formula & space group & theory & mean atomic volume [Å3/atom] \\
\hline
Cu$_2$MoSe$_4$ & Ama2 & r²SCAN+rVV10 & 19.8 \\